Simulation summary

At the PBEsol0 level, NaAgLiSb (P6$_{3}$mc, no. 186) ((0001) biaxial strain, ε = +0.5%) shows a calculated smallest valence-to-conduction band gap at the same k-point of 1.047 eV, a strain energy of 0.192 meV atom⁻¹ and a mean in-plane stress (negative in compression) of 0.448 GPa. At the DD-RSH-CAM level, Sr$_{3}$MoO$_{6}$ (C2/m, no. 12) (in the unit cell of Ba$_{3}$MoO$_{6}$) shows a calculated smallest valence-to-conduction band gap at the same k-point of 4.772 eV. According to B3PW91, MgLu$_{2}$GeO$_{6}$ (R3, no. 146) has a calculated smallest valence-to-conduction band gap at the same k-point of 6.364 eV. According to HSE06 hybrid DFT, Pb2AlNbO6 (Fm-3m) (+1.2% shear strain between [001] and [110]) has a calculated smallest valence-to-conduction band gap at the same k-point of 3.713 eV. According to optB86b-vdW, Sn$_{3}$Ge$_{3}$S$_{2}$Se$_{2}$Te$_{2}$ (Cm, no. 8) has a calculated smallest valence-to-conduction band gap at the same k-point of 0.170 eV. At the HSE06 hybrid DFT level, BeZn$_{4}$S$_{4}$Se (R3m, no. 160) shows a calculated smallest valence-to-conduction band gap at the same k-point of 3.027 eV. According to HSE06 hybrid DFT, α-PbO2-type TiO$_{2}$ has a calculated smallest valence-to-conduction band gap at the same k-point of 4.259 eV. Experiment gives TiO2 (anatase, I41/amd) a smallest direct gap of 3.5 eV. According to HSEsol, Mg3BAsO3 (P63/mmc) has a calculated smallest valence-to-conduction band gap at the same k-point of 1.447 eV.